{"compound": "3C-SiC", "space_group": "F-43m", "system": "Mg on C's site, charge +4, Mg relaxed off the site, like an interstitial beside a vacancy, no free-carrier scattering", "method": "HSE06 (partly with r²SCAN force constants) + T-matrix and Boltzmann transport", "remark": "the same calculation in r2SCAN missed its lab check on dopants that give free carriers; the defect's scattering is probably a little low; may not be converged in the phonon mesh; rough, as it's largely extrapolated to long waves; from a small supercell, whose images affect the defect strongly", "lattice thermal conductivity at 300 K (1e21 defects/cm³) [W/(m K)]": 64.2}